[Stillinger-Weber (force field)] Cd4HgTe5(100) surface (#44), 9.4 Å thick layer: surface energy = 0.56 J/m²
[PBEsol] SnMgO2 (#11), Sn-site Sb, 1 of 8 replaced: lattice constant a = 4.947 Å, lattice constant b = 3.467 Å, lattice constant c = 7.519 Å, mean distance from the doped site to its 4 nearest neighbours = 2.099 Å, change in volume per atom = -1.744 %
[PBE] Na2LiRh3O6 (#12): bulk modulus = 118 GPa
[PBEsol] Si2CGe (#156), neutral missing Ge atom (site 2 of 3), 36-atom supercell, referenced to the pure elements (remark: doubtful): defect formation energy = -2.55 eV
[LDA+U] TiGeO4(001) surface (#88), 10.2 Å thick layer (remark: doubtful: it includes the strain energy of another functional's geometry): surface energy = 0.76 J/m²
[vdW-DF-C09] wurtzite gallium arsenide(11-20) surface (#186), 8.0 Å thick layer: electron affinity = 3.71 eV [expt.: GaAs (F-43m): electron affinity 4.07 eV (300 K)]
[LDA] NaKCl2(11-20) surface (#166), 10.6 Å thick layer: ionization potential = 6.16 eV
[r²SCAN] CdZnSeTe(11-20) surface (#160), 19.7 Å thick layer: calculated smallest direct gap = 1.454 eV
[PBE+D3(BJ)] SrCaO2(11-20) surface (#187), 8.5 Å thick layer (remark: doubtful: it includes the strain energy of another functional's geometry): surface energy = 1.42 J/m²
[PBEsol] SnGe4SeTe4(11-20) surface (#160), 6.3 Å thick layer: ionization potential = 4.73 eV
[r2SCAN+D3(BJ)] Hg2SO4 (mercurous sulfate) (#13): energy of formation = -1.10 eV per atom [expt.: formation enthalpy -743.58 kJ/mol (298 K)]
[optB88-vdW] Ga2PN (P-4m2): energy of mixing from GaP and GaN in the F-43m structure = 233.8 meV/atom
[PBE] MgZnO2 (C2/m), (010) surface, 4.5 Å film: ionization potential = 4.45 eV
[rev-vdW-DF2] AlB5N6 (#189): density = 2.400 g/cm³, mean distance to the nearest neighbour = 1.490 Å, lattice constant a = 4.536 Å, lattice constant c = 6.410 Å, mean distance from B to its 3 nearest neighbours = 1.473 Å, mean distance from Al to its 3 nearest neighbours = 1.732 Å
[r²SCAN] HfTiSi4 (P21/m), neutral Hf-on-Ti antisite, 24-atom cell: density of states within about 0.4 eV of the Fermi level = 0.231 states/eV per atom
[r²SCAN] YThN2 (P4/mmm): density = 8.993 g/cm³, mean distance to the nearest neighbour = 2.511 Å, mean distance from Th to its 6 nearest neighbours = 2.526 Å, mean distance from Y to its 6 nearest neighbours = 2.526 Å